With r²SCAN ΔSCF on r²SCAN+rVV10 geometries, we obtain for a surface Hf atom (bonded to 4 F and 4 O; 2.2 Å below the adsorbate-free surface's top heavy atom; one of 2 alike) beside intact adsorbed benzotriazole on fluorinated (-111) facet of m-HfO₂ (θ_F = 18.3 nm⁻²) (surface coverage 0.76 nm⁻²) (remark: its lab check passed, but had no case like this; the surface is metastable, as it has a lower form; a bond of the surface opens; less sure for a transition metal in a compound) a core-level Hf 4f7/2 binding-energy shift (relative to the substrate's own line) of 0.89 eV, an initial-state part of the Hf 4f7/2 shift (relative to the substrate's own line) of 0.56 eV and a final-state (screening) part of the Hf 4f7/2 shift (relative to the substrate's own line) of 0.33 eV.